Calculated properties

formula; space group; theory; remark; formation energy [eV per atom]
Ge5Si; P21/m; LDA; doubtful: it includes the strain energy of another functional's geometry; 0.0
ZrCuAl; P-62m; BEEF-vdW; doubtful: it includes the strain energy of another functional's geometry; -0.4
Y2LuSc3Pd6; Immm; r2SCAN; -; -0.9
ZrCuGa; F-43m; LDA; doubtful: it includes the strain energy of another functional's geometry; -0.4
Mg5In; Amm2; PBEsol; -; 0.0
Au6In3Sb2; P21/c; PET-OMat-S (machine-learned potential); -; -0.1
MnNiGe; Pnma; r2SCAN; -; -0.3
SrFeO2Cl; C2/m; r2SCAN+rVV10; "not the ground state; doubtful: it includes the strain energy of another functional's geometry"; -2.4
Ta2Nb5; R-3m; PET-MAD-S 1.6 (machine-learned potential); -; 0.0
Pt2PdB; Cmcm; MACE-MPA-0 (machine-learned potential); -; -0.2
CdHgZn2Sn4Sb8; C2; r2SCAN; -; 0.0
InAl4Sb5; I-4; r2SCAN; doubtful: it includes the strain energy of another functional's geometry; -0.3